Computed values

At the HSE06 level, P on N's site in β-Si3N4 in P63/m (charge -1, spin 1/2, on the N site with 3 Si at a mean 1.74 Å, about C1 symmetry, nucleus: Si with 4 N at 1.73 to 1.75 Å, 3.16 Å from the atom with the most spin) (remark: this charge is never the stable one) shows a N↑ − N↓ in the atom's Voronoi cell of 0.021 electrons, a net s-electron spin within the atom's projector augmented-wave sphere of 0.009 electrons, a PAW-sphere p spin population of the atom of 0.010 electrons and a d-orbital spin population in the atom's PAW sphere of 0.001 electrons.
According to r²SCAN on HSE06 geometries, a Ti_i center in 4H-CSi (4H polytype, charge +1, spin 3/2, about C3v symmetry, nucleus: C with 4 Si at 1.86 to 1.89 Å, 3.94 Å from the atom with the most spin, mean of 3 alike) has a N↑ − N↓ in the atom's Voronoi cell of 0.009 electrons.
According to PBEsol on HSE06 geometries, a Si_i center in Si (charge -1, spin 1/2, about C2v symmetry, nucleus: Si with 4 Si at 2.35 to 2.37 Å, 5.25 Å from the atom with the most spin, mean of 4 alike) (remark: probably depends on the cell's size; sensitive to the k-mesh) has a N↑ − N↓ in the atom's Voronoi cell of 0.015 electrons.
According to DD-PBE0 on HSE06 geometries, a Co_Hf center in monoclinic HfO2 in P21/c (charge 0, spin 5/2, about C1 symmetry, nucleus: Co with 6 O at 1.85 to 2.14 Å, part of the defect and with the most spin) (remark: a lower, rearranged state exists) has a N↑ − N↓ in the atom's Voronoi cell of 3.179 electrons.